vapor-phase conversion of Co(CH2CHCH2)(CO)3 and SiCl4 into CoCl(CO)3 and SiCl3CH2CHCH2 by exchange of ligands / PW6B95-D3(BJ)//ωB97X-D3(BJ) (ωB97X-V for some structures) (remark: not checked against measurements) / transition-state enthalpy at 298 K (relative to the separated reactants, singlet path, step 2 of 2) 161.4 kJ/mol
gas-phase oxidative addition Rh(EtCp) + CH4 → RhH(EtCp)(CH3) / PW6B95-D3(BJ)//ωB97X-D3(BJ) (remark: the same calculation in ωB97M-V missed its lab check on activation energies) / transition-state enthalpy at 298 K (relative to the separated reactants, singlet path, step 2 of 2) 7.3 kJ/mol
gas-phase oxygen transfer Cu(hfac) + N2O → CuO(hfac) + N2, hfac: hexafluoroacetylacetonate / r2SCAN-D4//ωB97X-D3(BJ) (remark: the same calculation in ωB97M-V missed its lab check on activation energies; DFT didn't confirm the whole path; a far lower saddle may exist) / transition-state enthalpy at 298 K (relative to the separated reactants, triplet path, step 2 of 2) 65.8 kJ/mol
gas-phase ligand exchange Ru(EtCp)(dmpd) + AlCl3 → Ru(EtCp)Cl + Al(dmpd)Cl2, dmpd: 2,4-dimethylpentadienyl / r2SCAN-D4//ωB97X-D3(BJ) (remark: not checked against measurements) / transition-state enthalpy at 298 K (relative to the separated reactants, singlet path, step 1 of 2) -38.6 kJ/mol
protonolysis reaction Ta(NH2)Br4(g) + NH3(g) → Ta(NH2)2Br3(g) + HBr(g) / ωB97M-V//ωB97X-D3(BJ) (remark: this method missed its lab check on activation energies) / transition-state enthalpy at 298 K (relative to the separated reactants, singlet path, step 1 of 2) 22.9 kJ/mol
gas-phase ligand exchange Sc(Me-amd)Cp2 + SiH2Cl2 → ScCp2Cl + SiH2ClN(C(CH3)(NCH3))(CH3), Me-amd: N,N'-dimethylacetamidinate / r2SCAN-D4//ωB97X-D3(BJ) (remark: not checked against measurements) / transition-state enthalpy at 298 K (relative to the separated reactants, singlet path, step 2 of 2) 14.5 kJ/mol
the gas-phase ligand exchange SiH(CH3)3 + SiCl(CH3)3 → SiHCl(CH3)2 + Si(CH3)4 / ωB97M-V//ωB97X-D3(BJ) (remark: not checked against measurements) / transition-state enthalpy at 298 K (relative to the separated reactants, singlet path, step 1 of 2) 222.0 kJ/mol
gas-phase ligand exchange Ta((CH3)3CN)(N(CH3)2)3 + BH3 → TaH((CH3)3CN)(N(CH3)2)2 + BH2N(CH3)2 / ωB97M-V//ωB97X-D3(BJ) (remark: not checked against measurements) / transition-state enthalpy at 298 K (relative to the separated reactants, singlet path, step 2 of 2) -84.0 kJ/mol
protonolysis reaction SiCl(CH3)3(g) + PH3(g) → CH3Si(CH3)2PH2(g) + HCl(g) / CCSD(T)//ωB97X-D3(BJ) (remark: the same calculation in ωB97M-V missed its lab check on activation energies) / transition-state enthalpy at 298 K (relative to the separated reactants, singlet path, step 2 of 2) 161.9 kJ/mol
gas-phase protolysis SiH(N(CH3)2)3 + HI → SiHI(N(CH3)2)2 + HN(CH3)2 / PBE0-D3(BJ)//ωB97X-D3(BJ) (remark: the same calculation in ωB97M-V missed its lab check on activation energies) / transition-state enthalpy at 298 K (relative to the separated reactants, singlet path, step 2 of 2) -25.8 kJ/mol
the gas-phase ligand exchange RhHCl2 + SiH4 → RhH2Cl + SiH3Cl / CCSD(T)//ωB97X-D3(BJ) (remark: not checked against measurements; DFT didn't confirm the whole path; the saddle lies below the separated products; a large T1 diagnostic; part of the path wasn't followed, so the barrier may be higher; its basis overbinds saddles with such heavy atoms, so the barrier is probably too low) / transition-state enthalpy at 298 K (relative to the separated reactants, singlet path) -111.8 kJ/mol
the gas-phase reaction Ru(C2H5)Cp(CO)2 + HOSiH2OSiH2OH → Ru(OSiH2OSiH2OH)Cp(CO)2 + C2H6, path: proton relay through the neighboring OH; second reactant: a molecular model of a pair of neighbouring silanols; surface modeled: silica / PBE0-D3(BJ)//ωB97X-D3(BJ) (remark: not checked against measurements; DFT didn't confirm the whole path; the direct proton transfer may be lower) / transition-state enthalpy at 298 K (relative to the separated reactants, singlet path, step 1 of 2) 111.8 kJ/mol
the gas-phase addition MoO2(acac)2 + BCl3 → MoO(BCl2O)(acac)2Cl, acac: acetylacetonate / PW6B95-D3(BJ)//ωB97X-D3(BJ) (remark: not checked against measurements) / transition-state enthalpy at 298 K (relative to the separated reactants, singlet path, step 2 of 2) -21.5 kJ/mol
vapor-phase conversion of BBr3 and BCl3 into BBr2Cl and BBrCl2 by exchange of ligands / ωB97M-V//ωB97X-D3(BJ) (remark: not checked against measurements) / transition-state enthalpy at 298 K (relative to the separated reactants, singlet path, step 1 of 2) 57.9 kJ/mol
gas-phase oxygen transfer Rh(EtCp) + N2O → RhO(EtCp) + N2 / PW6B95-D3(BJ)//ωB97X-D3(BJ) (remark: the same calculation in ωB97M-V missed its lab check on activation energies; spin-contaminated; part of the path wasn't followed, so the barrier may be higher; a far lower saddle may exist) / transition-state enthalpy at 298 K (relative to the separated reactants, singlet path) 9.6 kJ/mol
gas-phase ligand substitution of RhH(CO)4 with SiH3N(CH3)2, giving Rh(N(CH3)2)(CO)4 and releasing SiH4 / PBE0-D3(BJ)//ωB97X-D3(BJ) (remark: not checked against measurements; DFT didn't confirm the whole path; part of the path wasn't followed, so the barrier may be higher) / transition-state enthalpy at 298 K (relative to the separated reactants, singlet path) 173.2 kJ/mol